First-principles data

Ba₂O₉SrTi₃ (Amm2), -1.5% axial strain in the [100] direction / DFT (r2SCAN) / cell volume per atom 12.6 Å^3/atom
CuIn2 (P-3m1), at 2 GPa / DFT-PBEsol / DOS within ~0.2 eV of E_F 0.321 states/eV per atom / average Fermi velocity 11.23 10⁵ m/s